First-principles data

crystal & space group & system & theory & remark & result \\
\hline
AlN & P6$_3$mc & interstitial H at the perfect basal screw dislocation, Burgers vector 1/3⟨11-20⟩, line along ⟨11-20⟩, core structure: shuffle set, in the middle of a six-membered ring, one defect per 12.4 Å of line & HSE06 on r²SCAN geometries & the same calculation in r2SCAN missed its lab check in Si & binding energy to the dislocation in charge state +1 (positive = attractive) 1.20 eV; binding energy to the dislocation in charge state -1 (positive = attractive) 0.29 eV \\
α-quartz SiO2 & P3221 & N on O's site, charge 0, spin 1/2, about C1 symmetry, nucleus: O with 2 Si at 1.61 Å, 2.79 Å from the atom with the most spin & DD-PBE0 on HSE06 geometries & - & Fermi contact hyperfine coupling a$_{iso}$ of ¹⁷O 1.11 MHz; ¹⁷O anisotropic hfi parameter (A∥ − a)/2 -0.53 MHz; ¹⁷O quadrupole coupling constant -5.44 MHz; net spin within the atom's Voronoi cell 0.001 electrons \\
alpha-Al2O3 & R-3c & Ir on Al's site, neutral, 1e20 defects/cm³, 300 K, relaxation-time approximation & PBEsol (partly with r²SCAN force constants) + T-matrix and Boltzmann transport & the same calculation in r2SCAN missed its lab check & phonon frequency at 50% cumulative lattice thermal conductivity 4.9 THz; Λ$_{ph}$ at 50% cumulative κ$_{ph}$ 24 nm \\
oxygen vacancy (V_O) in the vicinity of the GeO$_2$/Ge(001) interface & - & 0.1 Å into the amorphous GeO2 from interface 2, at a site bonded to 2 Ge & r2SCAN meta-GGA & one site in one model; the same calculation in HSE06 missed its lab check & effective correlation energy U_eff at charge state -1 -1.14 eV \\
the gas-phase dissociation GeHCl → GeCl + H & - & - & PBE0-D3(BJ)//ωB97X-D3(BJ) & not checked against measurements & bond dissociation energy (BDE) at 0 K 2.68 eV \\
Dy-doped polar orthorhombic Hf$_{0.5}$Zr$_{0.5}$O$_2$ (Pca2₁) with Dy on 18.8% of cation sites and charge-compensating vacancies on 4.69% of O sites & - & stress-free, one quasi-random Hf13Zr13Dy6O61 cell, single domain, axis 1 the long one and 3 along the polarization as counted from fluorite & r²SCAN+rVV10 & the polar phase is strongly distorted; a more distorted form of the stress-free polar phase is lower & clamped-ion component C33 of the elastic tensor 422 GPa \\
the reaction MoCp(CO)2(NO)* → MoCp(CO)2* + NO* on Mo(110) precovered with 1.7 (Cp) per nm² & - & 1.75 nm² cell & harmonic transition-state theory on optB88-vdW//rev-vdW-DF2 & the same calculation in rev-vdW-DF2 missed its lab check on clean surfaces' barriers; the barrier may be too high, as the path starts above the reactants' lowest state; may be too fast, as any rise to the separated fragments isn't counted & log10 of the reactive uptake coefficient at 300 °C, excluding site blocking by the layer 0.0 \\
the reaction Pt(CH3)* → Pt* + CH3* on Si-terminated PtSi(011) (axes b < a < c) & - & - & RPBE//rev-vdW-DF2 & the barrier may be too low, as DFT didn't follow the whole path; an earlier saddle may be higher & activation barrier relative to the adsorbed reactant 0.46 eV \\
gaseous InMe2(Me-amd) & - & name: (N,N'-dimethylacetamidinato)dimethylindium & ωB97M-V//ωB97X-D3(BJ) & not checked against measurements & IP_vert 7.52 eV; first adiabatic ionization energy 7.16 eV \\
elementary step SiCl$_2$I$_2$* + * → SiClI$_2$* + Cl* on Mo$_3$Si(110) with Si termination & - & - & rev-vdW-DF2 & this method missed its lab check; the barrier may be too low, as DFT didn't follow the whole path & activation barrier relative to the adsorbed reactant 0.38 eV; transition-state energy relative to the gas-phase reactant -1.77 eV \\
amorphous In-Ga-Zn oxide (In:Ga:Zn = 2:1:2) & - & Zn atom (with a share of the trapped electrons; neighbours O at 2.01, 2.14 and 2.16 Å; nearest metal In at 2.66 Å; 2.72 Å from the defect) at interstitial H (charge -1; as a hydroxyl; nearest metals Zn at 2.5 Å, In at 2.6 Å, Ga at 2.6 Å, Zn at 2.6 Å and Zn at 2.7 Å) & HSE06 ΔSCF on r²SCAN geometries & not checked against measurements; a learned potential made the glass; it may ionize in a larger cell; metals trap two of the electrons, and in HSE06 such forms are almost never as stable as charge +1; without the cell's charged background, about 0.2 eV higher per unit of positive charge & Zn 2p BE shift vs. mean Zn BE of the defect-free film 0.17 eV \\
surface-bound AlH$_3$ on aluminum-terminated Al$_3$Ti(110) & - & - & detailed balance with unit sticking on RPBE//rev-vdW-DF2 & the same calculation in rev-vdW-DF2 missed its lab check on binding energies & desorption rate constant at 200 °C, log10(k/s⁻¹) 0.6; desorption rate constant at 300 °C, log10(k/s⁻¹) 3.4; desorption rate constant at 400 °C, log10(k/s⁻¹) 5.3 \\
amorphous phase of In-Ga-Zn-O with 4:1:1 cation stoichiometry & - & O atom (bonded to 3 In and 1 Zn; 3.05 Å from the defect) at an O vacancy holding one H (charge -1; as H on metal; the missing O was bonded to 3 In and 1 Ga; nearest metals In at 1.6 Å, In at 1.7 Å, In at 2.5 Å, In at 3.3 Å and In at 3.4 Å) & HSE06 on r²SCAN geometries & such values missed their lab check; a learned potential made the glass; it may ionize in a larger cell; metals trap two of the electrons, and in HSE06 such forms are almost never as stable as charge +1 & ¹⁷O NMR quadrupolar coupling parameter C_Q -2.70 MHz \\
amorphous phase of In-Ga-Zn-O with 10:1:1 cation stoichiometry & - & O atom (bonded to 2 In and 1 Ga at 1.83 to 2.14 Å), defect-free, quenched sample 4 & r²SCAN with semicore states & such values missed their lab check; a learned potential made the glass & ¹⁷O NMR quadrupolar coupling parameter C_Q 5.30 MHz \\
dissociation of SiFCl$_2$I⁻ into SiFCl$_2$ and I⁻ in the gas phase & - & - & ωB97M-V//ωB97X-D3(BJ) & not checked against measurements & energy of dissociation at 0 K 1.35 eV \\
Cl_O point defect in suspended monolayer SnO & - & - & HSE06 hybrid DFT & the defect holds the carrier little better than the perfect sheet does; the same atoms are lower as another defect; an unsure charge correction; such values missed their lab check & (-/2-) charge transition level above the VBM 3.78 eV; (-/2-) charge transition level below the CBM 0.21 eV; defect level ε(-1/-2) with respect to the vacuum level -2.32 eV \\
TiI* ⟶ Ti* + I* dissociation on the Si-terminated (111) facet of TiSi$_2$ (C54 phase) & - & - & optB88-vdW//rev-vdW-DF2 & this method puts whole depositions too far uphill & reaction energy relative to isolated adsorbed species, without coadsorbate interactions 0.90 eV \\
the gas-phase dissociative electron attachment e⁻ + Ti(NMe2)2(OH)2 → Ti(NMe2)(OH)2⁻ + NMe2 & - & - & B2GP-PLYP-D3(BJ)//ωB97X-D3(BJ) & not checked against measurements; a ground state's spin is unsure & E$_{th}$ (thermochemical, 0 K) 3.18 eV \\
Ag at the (221)[1$\bar{1}$0] Σ9 STGB of fcc Cu & - & substituting for Cu, 1.3 solute atoms per nm² & r2SCAN meta-GGA & - & nearest-neighbour Ag–Cu spacing (minimum) 2.45 Å; silver solute charge by Bader partitioning -0.09 e; grain boundary expansion relative to the clean boundary, measured along the boundary normal 0.04 Å \\
clean tungsten (110) surface & - & reaction Si2Cl6 → Si2Cl5* + Cl*, 1.13 nm² cell & rev-vdW-DF2//r²SCAN+rVV10 & not checked against measurements & final-state energy with products adsorbed, relative to reactants at infinite separation -3.61 eV \\
Br atom elimination from ZrOBr$_2$ upon gas-phase electron capture to leave the ZrOBr⁻ anion & - & - & r²SCAN-D4//ωB97X-D3(BJ) & not checked against measurements & E$_{th}$ (thermochemical, 0 K) 2.91 eV \\
pair of neutral Cl and Tl atoms in vacuum & - & lowest electronic state found, classical scattering by the repulsive part of the potential, by centre-of-mass energy & scalar-relativistic PBE0 & not checked against measurements & momentum-transport cross section for collisions at 100 eV 4.50 Å²; momentum-transport cross section for collisions at 300 eV 2.77 Å²; momentum-transport cross section for collisions at 1000 eV 1.50 Å²; momentum-transport cross section for collisions at 3000 eV 0.768 Å² \\
gas-phase reaction YCp2(CF3) → YCp2 + CF3 & - & - & a collision-limit estimate on ωB97M-V//PBE0-D3(BJ) & not checked against measurements & log10 of an upper bound on the high-pressure rate constant in s⁻¹ at 200 °C -23.3; log10 of an upper bound on the high-pressure rate constant in s⁻¹ at 300 °C -15.9; log10 of an upper bound on the high-pressure rate constant in s⁻¹ at 400 °C -10.8 \\
MoAl$_5$ & P6$_3$22 & - & RPBE//rev-vdW-DF2 & - & formation energy -0.23 eV atom⁻¹ \\